Experiment gives unstrained Sr2MnO4 (K2NiF4 type, I4/mmm) an ordered moment of 2.42 μB (for Mn, along c, neutron diffraction).
Q: What does HSE06 hybrid DFT give for Sr2MnO4 (I4/mmm) (-1.2% biaxial strain in the (100) plane) (remark: not the ground state)?
A: The largest spin moment on one atom is 2.633 μB, the energy relative to the unstrained cell is 3.544 meV/atom and the mean in-plane stress, positive in tension is -3.810 GPa.